LDA on r2SCAN+rVV10 geometries gives a 180° domain wall on the (010) plane of Pca2_1 HfO$_2$ (with the tetragonal pattern kept and the polar layers in register) (remark: not checked against measurements) a σ$_{DW}$ of 442.8 mJ/m² and a collective domain-wall motion barrier (one step, O crossing the cation plane) of 558.8 mJ/m².

PBE0-D3(BJ)//ωB97X-D3(BJ) gives the gas-phase dissociative electron attachment e⁻ + BCl2(NHtBu) → BCl(NHtBu) + Cl⁻ (remark: not checked against measurements) an E$_{th}$ (thermochemical, 0 K) of 1.50 eV.

DFT-r2SCAN gives tungsten in place of an niobium atom in amorphous Ni$_{60}$Nb$_{40}$ (averaged over sites) (remark: this method missed its lab check; a learned potential made the glass; only 2 sites gave a value; sites were chosen for an easy hop of the host's atom) a Q − Q$_{self}$ for the vacancy hop, with Nb as the self-diffusing atom (barrier difference less binding) of 0.61 eV.

rev-vdW-DF2 predicts that the band of the twist of BH2 bonded to two Si (mixed with the wag of H bonded to B and Si; one mode per cell) at the reacting site after the step B2H6(g) → BH3* + BH3(g) (at the two atoms of one dimer (bare Si and bare Si)) on otherwise H-terminated Si(001)-2×1 (in-plane cell area of 2.4 nm²) (remark: not checked against measurements; the product may have lower forms) has an IR intensity per cell with the field normal to the surface of 0.0 km/mol.

RPBE on rescaled PBEsol geometries predicts that a free-standing (100) nanofilm (thickness 0.69 nm) of Co [Fm$\bar{3}$m] (4 ML thick) (remark: a lower magnetic state may have been missed) has a largest local magnetic moment on any atom of 1.86 μ_B, a lowest signed atom-resolved magnetic moment (positive along the largest moment) of 1.69 μ_B and a summed site magnetic moments Σm_i per 4-atom cell of 7.10 μ_B.

PBEsol ΔSCF on r2SCAN+rVV10 geometries gives a surface Si atom (bonded to 4 Ni and Si, and to Al of the adsorbate; 0.1 Å above the adsorbate-free surface's top heavy atom) beside reacted AlH3(NMe3) (split into C3H11AlN (on Ni and Si) and H (on Si)) on clean NiSi(010) (Pnma setting, b the shortest axis) (coverage 0.89 × 10¹⁴ cm⁻²) (remark: its lab check passed, but had no case like this; the thin slab distorts; the surface is metastable, as it has a lower form; other products may be lower) a Si 2p3/2 core-level binding energy relative to E$_F$ (calibrated against one experimental peak) of 99.13 eV and a silicon 2p3/2 core-electron binding energy shift (ΔCEBE) from the same level in the substrate of -0.63 eV.

transition-state theory on ωB97M-V//r2SCAN+rVV10 gives tricarbonyl(trimethylenemethane)ruthenium adsorbed on a full inhibitor layer of butylphosphonic acid (bound by BuPO3H2 + OH* → PC4H10O3* + H2O; 3.4 per nm²) on a-TiO$_2$ with a surface OH coverage of 4.1 per nm² (10 Pa gas pressure, 1.46 nm² cell) (remark: not checked against measurements; one patch of a glass that a learned potential made; with estimated vibrations) a log10(θ) at adsorption-desorption equilibrium for the intact molecule, 250 °C, reactions ignored of -6.8.

PBE0-D3(BJ)//ωB97X-D3(BJ) predicts that gaseous Hf(NEtMe)⁺ (singlet, cation of: (ethylmethylamido)hafnium) has an electronic energy difference (triplet minus singlet) of 0.30 eV.

HSE06 ΔSCF on r2SCAN geometries gives interstitial H next to interstitial H in BN [F-43m] (charge 0, atom: B with 4 N at 1.54 to 1.61 Å, 1.6 Å from the defect) (remark: such values missed their lab check, which had only other elements) a change in boron 1s binding energy from its perfect-crystal value of 0.28 eV.

rev-vdW-DF2//r2SCAN+rVV10 gives tetrakis(dimethylamido)hafnium adsorbed on a full inhibitor layer of CF3COOH (bound by CF3COOH → C2OF3* + O* + ½ H2; 3.4 per nm²), less one molecule per cell, on bare W(110) (1.48 nm² cell) (remark: not checked against measurements; the adsorbed precursor is ionized, so this holds only at about one per cell) an adsorption energy for molecular (undissociated) adsorption, negative if favorable of -1.27 eV.

r2SCAN+rVV10 predicts that the Na$_{As}$ defect in monoclinic As$_2$Se$_3$ (4e position, CN = 3 (Se), average neighbour distance 2.42 Å) has an unpaired electron count at charge +2 of 0.0, an unpaired electron count at charge +1 of 1, an unpaired electron count at charge 0 of 0.0, an unpaired electron count at charge -2 of 0.0 and a μ_Na in the PAW sphere at defect charge state q = +1 of 0.00 μ_B.

DFT-HSE06 predicts that fluorine incorporated in place of oxygen in a low-density amorphous InGaZnO$_4$ network (mass density 4.75 g/cm³) (on O site, pre-defect bond distances to Ga/Zn/Zn = 1.80/1.91/2.10 Å) (remark: a learned potential made the glass; not checked against measurements; one site in one model) has an energy of the oxygen vacancy filling reaction with half a molecule of F$_2$ (defect charge 0 unfilled and +1 filled, Fermi level at the conduction band minimum, negative if favoured) of -3.84 eV and an energy of the oxygen vacancy filling reaction with half a molecule of F$_2$ (defect charge +2 unfilled and +1 filled, Fermi level at the conduction band minimum, negative if favoured) of -5.90 eV.